Calculated properties

Formula  Space group  Case  Functional  Remark  Result
hafnium silicate  I41/amd, No. 141  B_Si-N_O complex, charge -1, spin 1/2, about Cs symmetry, nucleus: Si with 4 O at 1.62 to 1.63 Å, 4.12 Å from the atom with the most spin  DFT-HSE06  the isotropic part lacks core polarization  smallest-magnitude principal value of the ²⁹Si hyperfine tensor 0.61 MHz; ²⁹Si hyperfine parameter A2 (principal values ordered by magnitude) 1.15 MHz; ²⁹Si A-tensor eigenvalue of greatest magnitude 1.27 MHz
amorphous InGaZnO4 with 6.9 OH per nm²  -  Mo atom (in F4HMoO; bonded to 4 F and O, and to 2 O of the surface) of the adsorbed product of the step O-MoF5* + H2O → O-MoF4(OH)* + HF (earlier: MoF6 binds at O-H and loses F as HF), coverage 0.86 per nm²  PBEsol ΔSCF on r²SCAN+rVV10 geometries  not checked against measurements; one small patch, and a learned potential made the glass; the surface is metastable, as it has a lower form; the product may have lower forms; less sure, as electrons probably drifted into a level that the hole pulls down; less sure for a transition metal in a compound  XPS chemical shift of Mo 3d5/2 vs. Mo bonded to 6 F in MoF6(g) -4.71 eV
amorphous Zr2Al2O7  -  reaction Zr-O + HBr → Zr-Br + H-O of one molecule with one Zr-O bond, mean over 3 typical bonds  r²SCAN on r²SCAN+rVV10 geometries  the same calculation in r2SCAN+rVV10 missed its lab check on reaction energies; a learned potential made the glass; the search is unsure in glasses with a metal; at some sites the attacked bond doesn't fully break  product-state energy with the free molecule plus empty glass as the zero of energy (negative = more stable) 3.33 eV
β-Si3N4(10-10) covered with NH2 (4.5 nm⁻²) and NH (4.5 nm⁻²)  -  band of the N-H stretch of weakly hydrogen-bonded NH bonded to Hf and Si (one mode per cell) at the reacting site after the step N-H* + Hf(NMe2)4 → N-Hf(NMe2)3* + HNMe2, 1.3 nm² cell  DFT-PBEsol  such values missed their lab check in r2SCAN+rVV10; the product may have lower forms  ω_harm 3393 cm⁻¹
indium zinc oxide (amorphous, 5 In per 1 Zn)  -  O atom (bonded to 4 In at 2.10 to 2.39 Å), defect-free, quenched sample 3  HSE06 on r²SCAN geometries  such values missed their lab check; a learned potential made the glass; the sign means little, as η is near 1  ¹⁷O NMR quadrupolar coupling parameter C_Q -1.52 MHz
reaction Ir(hfac)(CO)2(g) + 4 CH3CH(CH3)OH(g) → Ir(s) + 4 CH3C(CH3)O(g) + 3/2 C2H2(g) + 4 CO(g) + 6 HF(g)  -  hfac: hexafluoroacetylacetonate  optB88-vdW//rev-vdW-DF2  this method missed its lab check, putting depositions too far uphill  ΔE_elec of reaction 6.33 eV; reaction free energy at 200 °C with each gas at 1 bar -2.63 eV; reaction free energy at 300 °C with each gas at 1 bar -4.30 eV; reaction free energy at 400 °C with each gas at 1 bar -5.98 eV
α-cristobalite SiO2(101) slab with 4.9 single Si–OH groups per square nanometer of surface  -  reaction O-SiH2(NHtBu)* + NH3 → O-SiH(NH2)(NHtBu)* + H2 (co-reactant's ligand exchange; following O-H* + SiH2(NHtBu)2 → O-SiH2(NHtBu)* + tBuNH2; the grafted Si is bonded to one O of the surface), 1.63 nm² cell  transition-state theory on HSE06-D3(BJ)//r²SCAN+rVV10 with a CCSD(T) cluster correction  r2SCAN+rVV10 missed its lab check on barriers; a higher saddle may lie on the way  log10 of the rate constant (s⁻¹) for reaction from the adsorbed state at 300 °C -4.4; log10 of the rate constant (s⁻¹) for reaction from the adsorbed state at 400 °C -2.1
tetragonal (P42/nmc) HfO2 with Sc on 6.25% of the cation sites and compensating vacancies on 1.56% of the O sites  -  clamped to the polar phase's (001) plane at 0% biaxial strain, in its own lowest orientation, one quasi-random Hf30Sc2O63 cell  r²SCAN+rVV10  the tetragonal cell is distorted, and is tetragonal only on average  effective number of nearest neighbors of Sc 5.9; average bond length of O 2.132 Å
antiferrodistortive strontium titanate  -  F_O-Mg_Ti complex, charge 0, spin 1/2, on the O site with 4 Sr and 2 Ti at a mean 2.49 Å, about C1 symmetry, nucleus: O with 2 Ti at 1.92 to 2.07 Å and 2 Sr at 2.62 to 2.72 Å, 2.57 Å from the atom with the most spin  r²SCAN on HSE06 geometries  this charge is never the stable one; some of the distortion may be the host's own; in a test radical the isotropic part was over 25% off the all-electron value  Fermi contact hyperfine coupling a_iso of ¹⁷O -24.1 MHz; A_dip(¹⁷O) (A∥ = A_iso + 2A_dip) -25.4 MHz
amorphous In-Ga oxide (In:Ga = 1:2)  -  O atom (bonded to 3 Ga; to 1 In and 2 Ga without the defect; 3.91 Å from the defect) at an O vacancy holding one H (charge -1; as H on metal; the missing O was bonded to 3 In and 1 Ga; nearest metals Ga at 1.8 Å, In at 2.2 Å, In at 2.4 Å, In at 2.7 Å and Ga at 2.8 Å)  HSE06 on r²SCAN geometries  such values missed their lab check; a learned potential made the glass; metals trap two of the electrons, and in HSE06 such forms are almost never as stable as charge +1; includes a lasting rearrangement of the glass  ¹⁷O NMR quadrupolar coupling parameter C_Q 5.93 MHz
zinc-blende GaP  F-43m  Sn on P's site, charge +1, spin 1, about C3v symmetry, nucleus: P with 4 Ga at 2.34 to 2.38 Å, 3.88 Å from the atom with the most spin, mean of 6 alike  DFT-HSE06  the ground state is unsure  Voronoi spin population of the atom 0.070 electrons; l = 0 projected spin population in the atom's PAW sphere 0.003 electrons; Np↑ − Np↓ in the atom's PAW sphere 0.041 electrons; d-projected spin magnetization within the atom's PAW sphere 0.002 electrons
aqueous reaction of the OH⁻ ion with HfF3-NH2 (a model cluster for the oxidised surface of hafnium nitride) that breaks the Hf–N bond  -  3 further explicit waters, etchant at 1 mol/L, hydrolysis  PBE0-D3(BJ)/SMD//B3LYP-D4  this method missed its lab check; includes the metal's uptake of water; the metal may hold too few waters  ΔGRC relative to isolated reactants (T = 25 °C) -183.3 kJ mol⁻¹; ΔGTS relative to the free reactants for Hf–N bond scission at 25 °C -128.4 kJ mol⁻¹; G(product complex) − G(separated reactants) at 25 °C -175.6 kJ mol⁻¹